First-principles data

elemental silicon-I, Al–Au defect pair (Al_Si–Au_Si), charge +1, spin 1/2, about Cs symmetry, nucleus: Si with 3 Si at 2.34 to 2.36 Å and 1 Al at 2.42 Å, 6.13 Å from the atom with the most spin / DD-PBE0 on HSE06 geometries (remark: the isotropic part lacks core polarization) / ²⁹Si isotropic hyperfine coupling constant -14.4 MHz / b(²⁹Si) (A∥ = a + 2b) -5.69 MHz
4H-carborundum, C–H defect pair (C_i–H_i), 4H polytype, charge 0, spin 1/2, about Cs symmetry, nucleus: Si with 4 C at 1.78 to 1.90 Å, 1.78 Å from the atom with the most spin / DD-PBE0 on HSE06 geometries (remark: the isotropic part lacks core polarization) / ²⁹Si isotropic hyperfine coupling constant 27.4 MHz / b(²⁹Si) (A∥ = a + 2b) -1.63 MHz
β-trisilicon tetranitride, Mg on the Si site (Mg_Si), charge 0, spin 1, about Cs symmetry, nucleus: Si with 4 N at 1.72 to 1.74 Å, 1.74 Å from the atom with the most spin / PBEsol on HSE06 geometries (remark: the isotropic part lacks core polarization) / ²⁹Si isotropic hyperfine coupling constant 10.7 MHz / b(²⁹Si) (A∥ = a + 2b) -0.13 MHz